At the r²SCAN level, Mg3Zr13 in Amm2 shows a C44 of 39.3 GPa, a C55 of 25.0 GPa and a C66 of 30.2 GPa.
At the r²SCAN level, Ni7ZnSb2 in I4/mmm shows a C11 of 172 GPa, a C12 of 131 GPa, a C13 of 141 GPa, a C33 of 228 GPa, a C44 of 83.0 GPa and a C66 of 88.0 GPa.
According to r²SCAN, Mg2ScNb3N6 in C2/m has a C11 of 452 GPa, a C12 of 129 GPa, a C13 of 135 GPa, a C22 of 444 GPa, a C23 of 133 GPa and a C33 of 448 GPa.
At the r2SCAN+rVV10 level, SrAs2S4 in P1 shows a C11 of 69.3 GPa, a C12 of 9.5 GPa, a C13 of 14.4 GPa, a C22 of 52.1 GPa, a C23 of 12.3 GPa and a C33 of 42.1 GPa.
At the r²SCAN level, La2Au3Al4Sn in P-4m2 shows a C11 of 154 GPa, a C12 of 52.6 GPa, a C13 of 77.1 GPa, a C33 of 142 GPa, a C44 of 46.2 GPa and a C66 of 39.1 GPa.
According to r²SCAN, Gd(HF)(BF4)2F in P2_1/m has a C44 of 32.8 GPa, a C55 of 34.9 GPa, a C66 of 22.5 GPa, a C15 of -2.9 GPa, a C25 of 5.7 GPa and a C35 of -4.9 GPa.
According to r²SCAN, Sc4RhIr2Ga in R-3m has a C11 of 231 GPa, a C12 of 110 GPa, a C13 of 95.7 GPa, a C33 of 241 GPa, a C44 of 58.3 GPa and a C14 of -14.4 GPa.
At the r²SCAN level, Li2CeS3 in C2/c shows a C46 of 0.2 GPa.
At the r²SCAN level, Fe3Pd5 in Cmmm shows a C11 of 247 GPa, a C12 of 144 GPa, a C13 of 155 GPa, a C22 of 238 GPa, a C23 of 154 GPa and a C33 of 228 GPa.
According to r²SCAN, Sc4CuZn2Al in R-3m has a C11 of 163 GPa, a C12 of 57.2 GPa, a C13 of 33.8 GPa, a C33 of 187 GPa, a C44 of 43.4 GPa and a C14 of -21.7 GPa.
According to r2SCAN+U, Mn2ScInO6 in R3 has a C15 of -2.1 GPa.
According to r²SCAN, SmCo2P2 in I4/mmm has a C11 of 311 GPa, a C12 of 70.1 GPa, a C13 of 88.8 GPa, a C33 of 186 GPa, a C44 of 122 GPa and a C66 of 108 GPa.